Fe2RuBr8 [C2/m, #12] was studied in r2SCAN+U+rVV10, where its V_zz(Fe) equals -1.13 ×10²¹ V/m², its Fe-site field-gradient asymmetry parameter equals 0.49, its V_zz(Ru) equals -7.30 ×10²¹ V/m², its Ru-site field-gradient asymmetry parameter equals 0.80, its absolute value of the nuclear quadrupole coupling constant of ruthenium equals 81.2 MHz and its maximum ruthenium nuclear quadrupole resonance (NQR) frequency equals 22.2 MHz. Within r2SCAN, Fe2NiIr5 [I4/mmm, #139] is found to have a V_zz(Fe) of 2.33 ×10²¹ V/m², a Fe-site field-gradient asymmetry parameter of 0.24, a V_zz(Ni) of 3.04 ×10²¹ V/m², a Ni-site field-gradient asymmetry parameter of 0.00, an absolute value of the nuclear quadrupole coupling constant of nickel of 11.9 MHz and a maximum nickel nuclear quadrupole resonance (NQR) frequency of 5.95 MHz. Within r2SCAN, Ho2Ni2Pb [Cmmm] is found to have a V_zz(Ni) of 6.48 ×10²¹ V/m², a Ni-site field-gradient asymmetry parameter of 0.07, an absolute value of the nuclear quadrupole coupling constant of nickel of 25.4 MHz, a maximum nickel nuclear quadrupole resonance (NQR) frequency of 12.7 MHz, a V_zz(Pb) of -24.6 ×10²¹ V/m² and a Pb-site field-gradient asymmetry parameter of 0.66. Within r2SCAN+rVV10, C16H13NO3S2 [P2_1, #4] is found to have a V_zz(N) of -9.36 ×10²¹ V/m², a N-site field-gradient asymmetry parameter of 0.41, an absolute value of the nuclear quadrupole coupling constant of nitrogen of 4.62 MHz and a maximum nitrogen nuclear quadrupole resonance (NQR) frequency of 3.95 MHz. ZnCrN2 [I-42d, #122] was studied in r2SCAN, where its V_zz(Zn) equals 1.22 ×10²¹ V/m², its Zn-site field-gradient asymmetry parameter equals 0.00, its absolute value of the nuclear quadrupole coupling constant of zinc equals 3.60 MHz, its maximum zinc nuclear quadrupole resonance (NQR) frequency equals 1.08 MHz, its V_zz(Cr) equals -2.06 ×10²¹ V/m² and its Cr-site field-gradient asymmetry parameter equals 0.00. Hf2Pd2Au2InAl [P-4m2, #115] was studied in r2SCAN, where its V_zz(Pd) equals 2.30 ×10²¹ V/m², its Pd-site field-gradient asymmetry parameter equals 0.80, its absolute value of the nuclear quadrupole coupling constant of palladium equals 36.8 MHz, its maximum palladium nuclear quadrupole resonance (NQR) frequency equals 10.0 MHz, its V_zz(In) equals 1.98 ×10²¹ V/m² and its In-site field-gradient asymmetry parameter equals 0.00. GdYW2Si2C [Cm, #8] was studied in r2SCAN, where its V_zz(Gd) equals 4.37 ×10²¹ V/m², its Gd-site field-gradient asymmetry parameter equals 0.20, its absolute value of the nuclear quadrupole coupling constant of gadolinium equals 134 MHz, its maximum gadolinium nuclear quadrupole resonance (NQR) frequency equals 67.5 MHz, its V_zz(Y) equals 2.14 ×10²¹ V/m² and its Y-site field-gradient asymmetry parameter equals 0.10. Within r2SCAN, Ti2V2C3 [C2/m, #12] is found to have a V_zz(Ti) of 3.80 ×10²¹ V/m², a Ti-site field-gradient asymmetry parameter of 0.90, an absolute value of the nuclear quadrupole coupling constant of titanium of 22.7 MHz, a maximum titanium nuclear quadrupole resonance (NQR) frequency of 4.44 MHz, a V_zz(V) of -5.78 ×10²¹ V/m² and a V-site field-gradient asymmetry parameter of 0.49.